DFT results

ordered Ta₀.₅Nb₀.₅C in Pmm2; DFT (PBEsol); lowest optical phonon at the zone centre (negative if imaginary): 109.4 cm⁻¹
Mg2ScTa in Pmm2; PET-OMat-S (machine-learned potential); lowest optical phonon at the zone centre (negative if imaginary): 97.84 cm⁻¹
HfLi in P-6m2; DFT (PBE); lowest optical phonon at the zone centre (negative if imaginary): 123.6 cm⁻¹
AgBiPCl, atomically thin sheet, +2% biaxial strain in its plane; DFT-LDA; lowest optical phonon at the zone centre (negative if imaginary): 39.97 cm⁻¹
ZrGeO4 in C2/m; rigid-ion Morse (force field) (remark: doubtful: it relaxed to a cell whose proportions differ from the given one's by over 8%); lowest optical phonon at the zone centre (negative if imaginary): -98.74 cm⁻¹
Mn₂Ni₄MgSi in R3̄m; SevenNet-l3i5 (machine-learned potential); lowest optical phonon at the zone centre (negative if imaginary): 89.34 cm⁻¹
cubic LaAlO₃, +1.5% uniaxial strain along [111]; PET-OMAD-S (machine-learned potential); lowest optical phonon at the zone centre (negative if imaginary): -76.38 cm⁻¹
MgHg₂N₂ in I4/mcm; DFT (PBE); lowest optical phonon at the zone centre (negative if imaginary): -159.6 cm⁻¹